Computed values

[transition-state theory on HSE06-D3(BJ)//r2SCAN+rVV10 with a ωB97M-V cluster correction] α-cristobalite SiO2(101) surface with 4.9 single silanol groups/nm², reaction O-InEt2* + NH3 → O-InEt(NH2)* + C2H6 (co-reactant's ligand exchange; following O-H* + InEt3 → O-InEt2* + C2H6; the grafted In is bonded to one O and one OH of the surface), computational cell spanning 1.63 nm^2 (remark: r2SCAN+rVV10 missed its lab check on barriers; a lower path may exist): log10 of the rate constant (s⁻¹) for reaction from the adsorbed state at 300 °C = 2.7, log10 of the rate constant (s⁻¹) for reaction from the adsorbed state at 400 °C = 4.2